First-principles data

Formula  System  Functional  Remark  A_iso(¹H) [MHz]  A_min(¹H) (hyperfine principal value of smallest magnitude) [MHz]  ¹H A-tensor principal value (middle by absolute value) [MHz]  A_max(¹H) (hyperfine principal value of largest magnitude) [MHz]
amorphous form of InGaZnO4  H atom (neighbours Zn at 1.65 Å (which has 3 O), In at 2.02 Å (5 O); nearest O at 2.51 and 2.53 Å; H at 1.91 Å) with the most spin in its sphere at an O vacancy holding two H (charge +1; as two H on metals; the missing O was bonded to 3 In and 1 Zn; nearest metals Zn at 1.7 Å, In at 2.3 Å, In at 2.3 Å, In at 2.5 Å and Zn at 3.0 Å)  LAK on r2SCAN geometries  a learned potential made the glass; the structure isn't a minimum in HSE06; this form is never the stable one in HSE06  643  640  642  647